{"compound": "La3ONS2", "space_group": "#12", "method": "DFT-r2SCAN", "rms displacement along one axis at 0 K (La) [Å]": 0.034, "rms displacement along one axis at 0 K (O) [Å]": 0.059, "rms displacement along one axis at 0 K (N) [Å]": 0.058, "rms displacement along one axis at 0 K (S) [Å]": 0.055}
{"compound": "Ti2S", "space_group": "Pnnm", "system": "at 600 K", "method": "DFT-r2SCAN", "remark": "metallic, and in good metals electrons carry most of the heat; by PBEsol, their part is 8.7 W/(m K) at 300 K; the lattice part leaves out scattering by electrons, so may be too high", "lattice thermal conductivity within one 100 nm grain (a) [W/(m K)]": 3.3, "lattice thermal conductivity within one 100 nm grain (b) [W/(m K)]": 3.2, "lattice thermal conductivity within one 100 nm grain (c) [W/(m K)]": 6.9}
{"compound": "3R-MoSeS", "space_group": "#160", "system": "free holes", "method": "HSE06 with spin–orbit coupling", "highest power factor over relaxation time (with a coefficient of at least 100 microvolt per K, 600 K) [×10¹⁰ W/(m K² s)]": 10, "highest power factor over relaxation time (with a coefficient of at least 100 microvolt per K, 900 K) [×10¹⁰ W/(m K² s)]": 21}
{"compound": "Al3O3(PO4)", "space_group": "#160", "method": "DFT-r2SCAN", "remark": "without LO-TO splitting", "highest zone-center phonon frequency [cm⁻¹]": 1193}